First-principles data

When Cs4NaLiGa2Cl12 (R3m) is calculated with DFT (LDA) (remark: doubtful: it includes the strain energy of another functional's geometry), the energy of mixing ΔE_mix (reference states: Cs2LiGaCl6 and Cs2NaGaCl6, both in space group R-3m) is 0.382 meV/atom.